Calculated properties

Task: estimate the rev-vdW-DF2 with HSE06 band edges result for Fe on Mg's site in Mg3CdTe4 in P-43m (an ordered alloy, with the pure elements as reservoirs) (remark: not checked against measurements).
Answer: formation energy ΔEf with the Fermi level at the center of the bandgap 2.62 eV and lowest-formation-energy charge state at midgap 0.00 e